HSE06 run on zinc-blende GaAs [F-43m], Zn on Ga's site next to a vacancy of As, net spin 0 μB at charge 0 and 1 μB at charge -1, in a metastable form at charge 0 (remark: one charge is never the lowest (negative U); one vibration describes it poorly; such values missed their lab check) finished: Huang–Rhys factor in charge state 0, starting from the geometry of charge state -1 = 33, ħω_eff, charge state q = 0, along the 0/-1 configuration coordinate = 11 meV, Huang–Rhys factor in charge state -1, starting from the geometry of charge state 0 = 40, ħω_eff, charge state q = -1, along the 0/-1 configuration coordinate = 12 meV, photoluminescence linewidth at 0 K for recombination of a valence-band hole with the defect in charge state -1 = 0.13 eV
HSE06 run on beta-gallium oxide, substitutional S on the O site complexed with a Ga monovacancy, on the Ga site with 4 O neighbours at a mean 1.84 Å and the O site with 3 Ga neighbours at a mean 1.87 Å, net spin 0 μB at charge +3 and 1 μB at charge +2 (remark: it has rearranged away from the named sites; the same atoms are lower as another defect; one charge is never the lowest (negative U); one vibration describes it poorly; such values missed their lab check) finished: Huang–Rhys factor in charge state +3, starting from the geometry of charge state +2 = 90, ħω_eff, charge state q = +3, along the +3/+2 configuration coordinate = 16 meV, ħω_eff, charge state q = +2, along the +3/+2 configuration coordinate = 21 meV
DD-r2SCAN run on CdTe (cadmium telluride), substitutional Sb on the Cd site, net spin 0 μB at charge +1 and 1 μB at charge 0 (remark: one vibration describes it poorly; from an extrapolated curve; such values missed their lab check) finished: Huang–Rhys factor in charge state 0, starting from the geometry of charge state +1 = 120
HSE06 run on 4H-silicon carbide [No. 186], substitutional Al on the Si site complexed with the F interstitial, on the hexagonal site of Si, net spin 0 μB at charge 0 and 1 μB at charge -1, in a metastable form at charge 0 (remark: one charge is never the lowest (negative U); one vibration describes it poorly; from an extrapolated curve; such values missed their lab check) finished: Huang–Rhys factor in charge state -1, starting from the geometry of charge state 0 = 97
DD-r2SCAN run on monoclinic zirconia [No. 14], substitutional As on the O site, on the O site with 3 Zr neighbours at a mean 2.09 Å, net spin 0 μB at charge +7 and 1 μB at charge +6 (remark: it has rearranged away from the named sites; one charge is never the lowest (negative U); an unsure charge correction; one vibration describes it poorly; such values missed their lab check) finished: Huang–Rhys factor in charge state +7, starting from the geometry of charge state +6 = 62, ħω_eff, charge state q = +7, along the +7/+6 configuration coordinate = 35 meV, Huang–Rhys factor in charge state +6, starting from the geometry of charge state +7 = 69, ħω_eff, charge state q = +6, along the +7/+6 configuration coordinate = 29 meV
DD-r2SCAN run on monoclinic hafnium oxide, substitutional C on the O site complexed with an O monovacancy, on the O site with 4 Hf neighbours at a mean 2.20 Å and the O site with 3 Hf neighbours at a mean 2.08 Å, net spin 0 μB at charge +2 and 1 μB at charge +1, in a metastable form at charge +1 (remark: it has rearranged away from the named sites; one charge is never the lowest (negative U); one vibration describes it poorly; such values missed their lab check) finished: Huang–Rhys factor in charge state +2, starting from the geometry of charge state +1 = 62, ħω_eff, charge state q = +2, along the +2/+1 configuration coordinate = 20 meV, Huang–Rhys factor in charge state +1, starting from the geometry of charge state +2 = 39, ħω_eff, charge state q = +1, along the +2/+1 configuration coordinate = 25 meV
HISS run on α-Al2O3 [R-3c], interstitial Pt, net spin 1 μB at charge -1 and 0 μB at charge -2, in a metastable form at charge -1 (remark: one charge is never the lowest (negative U); one vibration describes it poorly; such values missed their lab check) finished: Huang–Rhys factor in charge state -1, starting from the geometry of charge state -2 = 47, ħω_eff, charge state q = -1, along the -1/-2 configuration coordinate = 35 meV, Huang–Rhys factor in charge state -2, starting from the geometry of charge state -1 = 55, ħω_eff, charge state q = -2, along the -1/-2 configuration coordinate = 44 meV, luminescence band width at 0 K for capture of an electron by the defect with charge -1 = 0.63 eV, photoluminescence linewidth at 0 K for recombination of a valence-band hole with the defect in charge state -2 = 0.53 eV
DD-r2SCAN run on ordered Hf₀.₅Zr₀.₅O₂ [No. 7], substitutional F on the O site complexed with the H interstitial, on the O site with 1 Hf + 2 Zr neighbours at a mean 2.11 Å, net spin 1 μB at charge -1 and 0 μB at charge -2 (remark: one charge is never the lowest (negative U); one vibration describes it poorly; such values missed their lab check) finished: Huang–Rhys factor in charge state -1, starting from the geometry of charge state -2 = 40, ħω_eff, charge state q = -1, along the -1/-2 configuration coordinate = 29 meV, ħω_eff, charge state q = -2, along the -1/-2 configuration coordinate = 28 meV